| formula | symmetry | functional | result |
|---|---|---|---|
| ScMgCo | I4mm | r²SCAN | V<sub>zz</sub> at the Sc nucleus 1.50 ×10²¹ V/m²; η<sub>Q</sub>(Sc) 0.00; magnitude of e²qQ/h at the Sc site 8.00 MHz; max. NQR freq. (Sc) 1.71 MHz; V<sub>zz</sub> at the Mg nucleus -0.26 ×10²¹ V/m²; η<sub>Q</sub>(Mg) 0.00 |
| orthorhombic BaLa<sub>2</sub>CrN<sub>4</sub> | Cmcm, no. 63 | r²SCAN | V<sub>zz</sub> at the Ba nucleus 12.0 ×10²¹ V/m²; η<sub>Q</sub>(Ba) 0.72; magnitude of e²qQ/h at the Ba site 68.6 MHz; max. NQR freq. (Ba) 37.2 MHz; V<sub>zz</sub> at the La nucleus 3.57 ×10²¹ V/m²; η<sub>Q</sub>(La) 0.11 |